Simulation summary

A Ga atom (bonded to 5 O; 2.67 Å from the defect) at interstitial H (charge +1; as a hydroxyl; nearest metals Ga at 2.4 Å, Ga at 2.4 Å, Ga at 2.6 Å, Ga at 2.7 Å and Ga at 3.4 Å) in Ga2O3 in the amorphous state was studied in r2SCAN (remark: such values missed their lab check; a learned potential made the glass), where its ⁷¹Ga quadrupolar coupling constant C_Q equals -13.5 MHz and its quadrupolar asymmetry parameter η_Q equals 0.51. Within HSE06 on r2SCAN geometries, a Ga atom (bonded to 5 O; 3.53 Å from the defect) at interstitial H (charge +1; as a hydroxyl; nearest metals Ga at 2.5 Å, In at 2.6 Å, Ga at 2.7 Å, Ga at 2.8 Å and In at 3.2 Å) in amorphous In-Ga mixed oxide with a molar In-to-Ga ratio of 1:2 (remark: such values missed their lab check; a learned potential made the glass) is found to have a ⁷¹Ga quadrupolar coupling constant C_Q of 19.2 MHz. A Ga atom (bonded to 4 O at 1.81 to 1.86 Å) in amorphous In-Ga mixed oxide with a molar In-to-Ga ratio of 1:5 (defect-free quenched configuration #5) was studied in r2SCAN with semicore states (remark: such values missed their lab check; a learned potential made the glass; the sign means little, as η is near 1), where its ⁷¹Ga quadrupolar coupling constant C_Q equals -22.4 MHz. Within HSE06 on r2SCAN geometries, a Ga atom (bonded to 5 O; 3.39 Å from the defect) at an O vacancy with one H 2.1 Å away (charge -1; as H on metal; the missing O was bonded to 3 Ga; the metals nearest to the vacant site are Ga at 1.5 Å, Ga at 1.6 Å, Ga at 2.1 Å, Ga at 3.2 Å and Zn at 3.3 Å) in amorphous Ga-Zn mixed oxide with a molar Ga-to-Zn ratio of 5:1 (remark: such values missed their lab check; a learned potential made the glass; metals trap two of the electrons) is found to have a ⁷¹Ga quadrupolar coupling constant C_Q of 27.3 MHz. Within LAK on r2SCAN geometries, a Ga atom (with a share of the trapped electrons; neighbours O at 1.91, 1.91 and 1.98 Å; nearest metal In at 2.68 Å; 2.96 Å from the defect) at interstitial H (charge -1; as a hydroxyl; nearest metals Ga at 2.4 Å, Zn at 2.4 Å, In at 2.7 Å, Ga at 3.0 Å and Ga at 3.0 Å) in amorphous multicomponent oxide with In, Ga and Zn cations in a mole ratio of 1:3:2 (remark: such values missed their lab check; a learned potential made the glass; metals trap two of the electrons, and in HSE06 such forms are almost never as stable as charge +1; the sign means little, as η is near 1) is found to have a ⁷¹Ga quadrupolar coupling constant C_Q of -21.3 MHz and a quadrupolar asymmetry parameter η_Q of 0.93. A Ga atom (bonded to 4 O; 3.75 Å from the defect) at an O vacancy (charge +2; the missing O was bonded to 2 Ga and 1 Zn; nearest metals Zn at 2.2 Å, Ga at 2.7 Å, Ga at 3.3 Å, Ga at 3.5 Å and Zn at 3.5 Å) in amorphous Ga-Zn mixed oxide with a molar Ga-to-Zn ratio of 2:1 was studied in HSE06 on r2SCAN geometries (remark: such values missed their lab check; a learned potential made the glass), where its ⁷¹Ga quadrupolar coupling constant C_Q equals -14.4 MHz. A Ga atom (bonded to 4 O; to 5 O without the defect; 2.06 Å from the defect) at an O vacancy holding one H (charge +1; as H on metal; the missing O was bonded to 1 In, 1 Ga and 2 Zn; nearest metals Zn at 1.9 Å, Zn at 2.0 Å, Ga at 2.1 Å, In at 2.4 Å and In at 3.3 Å) in amorphous In-Ga-Zn oxide (In:Ga:Zn = 2:3:1) was studied in r2SCAN (remark: such values missed their lab check; a learned potential made the glass), where its ⁷¹Ga quadrupolar coupling constant C_Q equals 45.3 MHz and its quadrupolar asymmetry parameter η_Q equals 0.18. Within r2SCAN with semicore states, a Ga atom (bonded to 5 O at 1.84 to 2.09 Å) in amorphous In-Ga oxide (In:Ga = 2:1) (defect-free, quenched sample 5) (remark: such values missed their lab check; a learned potential made the glass) is found to have a ⁷¹Ga quadrupolar coupling constant C_Q of -25.7 MHz. A Ga atom (bonded to 4 O at 1.80 to 1.91 Å) in amorphous multicomponent oxide with In, Ga and Zn cations in a mole ratio of 1:4:1 (defect-free quenched configuration #6) was studied in LAK on r2SCAN geometries (remark: such values missed their lab check; a learned potential made the glass; the sign means little, as η is near 1), where its ⁷¹Ga quadrupolar coupling constant C_Q equals 21.5 MHz. A Ga atom (bonded to 4 O at 1.82 to 1.86 Å) in amorphous In-Ga-Zn oxide (In:Ga:Zn = 3:1:1) (defect-free, quenched sample 6) was studied in r2SCAN with semicore states (remark: such values missed their lab check; a learned potential made the glass), where its ⁷¹Ga quadrupolar coupling constant C_Q equals 19.4 MHz. Within r2SCAN with semicore states, a Ga atom (bonded to 4 O at 1.83 to 1.90 Å) in amorphous Ga-Zn oxide (Ga:Zn = 1:1) (defect-free, quenched sample 7) (remark: such values missed their lab check; a learned potential made the glass; the sign means little, as η is near 1) is found to have a ⁷¹Ga quadrupolar coupling constant C_Q of -14.5 MHz. A Ga atom (bonded to 5 O; to 4 O without the defect; 3.47 Å from the defect) at an O vacancy (charge +2; the missing O was bonded to 2 In, 1 Ga and 1 Zn; nearest metals Ga at 2.1 Å, In at 2.3 Å, Zn at 2.6 Å, In at 3.1 Å and Zn at 3.3 Å) in amorphous multicomponent oxide with In, Ga and Zn cations in a mole ratio of 1:2:1 was studied in HSE06 on r2SCAN geometries (remark: such values missed their lab check; a learned potential made the glass), where its ⁷¹Ga quadrupolar coupling constant C_Q equals 14.4 MHz.